compound & space group & system & functional & result \\
\hline
InAl5N6 & P3m1 & under 20 GPa & DFT-PBEsol & frequency of the lowest Γ-point optical mode (negative values denote imaginary frequencies) 67.33 1/cm; mean clamped-ion dielectric constant 4.917; directionally averaged long-wavelength refractive index 2.217 \\
CoGa2 & P4/mmm & at the lattice parameters of AgGa2 & PET-OMat-S (machine-learned potential) & frequency of the lowest Γ-point optical mode (negative values denote imaginary frequencies) 87.73 1/cm \\
AlMoN2 & P-3m1 & - & DFT (r2SCAN) & frequency of the lowest Γ-point optical mode (negative values denote imaginary frequencies) 236.1 1/cm \\
ordered Cd0.2Hg0.4Zn0.4Te & Imm2 & - & DFT (r2SCAN) & frequency of the lowest Γ-point optical mode (negative values denote imaginary frequencies) 15.00 1/cm \\
PdAs2 & C2/c & - & DFT (LDA) & frequency of the lowest Γ-point optical mode (negative values denote imaginary frequencies) 67.37 1/cm \\
In3GaSe3S & P3m1 & - & rVV10 & frequency of the lowest Γ-point optical mode (negative values denote imaginary frequencies) 15.94 1/cm \\
Y2InN3 & P-3m1 & - & PET-MAD-S 1.6 (machine-learned potential) & frequency of the lowest Γ-point optical mode (negative values denote imaginary frequencies) 98.64 1/cm \\
Pb2ZrSnO6 & Fm-3m & - & MACE-MPA-0 (machine-learned potential) & frequency of the lowest Γ-point optical mode (negative values denote imaginary frequencies) -166.4 1/cm \\